Simulation summary

Compound  Case  Theory  Remark  Initial-state contribution to the O 1s binding energy shift from the average over O atoms in the defect-free film [eV]  Initial-state ΔBE(O 1s) vs. the same atom without the defect [eV]
low-density amorphous InGaZnO4 (4.75 g/cm³)  O atom (bonded to 1 In and 2 Ga; 3.42 Å from the defect) at interstitial H (charge +1; as a hydroxyl; nearest metals Ga at 2.5 Å, Ga at 2.7 Å, In at 2.8 Å, Ga at 3.3 Å and Ga at 3.9 Å)  r2SCAN  not checked against measurements; a learned potential made the glass; includes a lasting rearrangement of the glass; without the cell's charged background, about 0.2 eV higher per unit of positive charge; with the core hole its sign may differ  0.20  -0.25
amorphous multicomponent oxide with In, Ga and Zn cations in a mole ratio of 3:1:2  O atom (bonded to 1 In, 1 Ga and 2 Zn; 3.90 Å from the defect) at an O vacancy holding one H (charge +1; as H on metal; the missing O was bonded to 2 In, 1 Ga and 1 Zn; nearest metals Zn at 1.8 Å, In at 2.0 Å, In at 2.1 Å, Ga at 2.8 Å and Ga at 3.5 Å)  r2SCAN  not checked against measurements; a learned potential made the glass; without the cell's charged background, about 0.2 eV higher per unit of positive charge; with the core hole its sign may differ  0.46  -0.11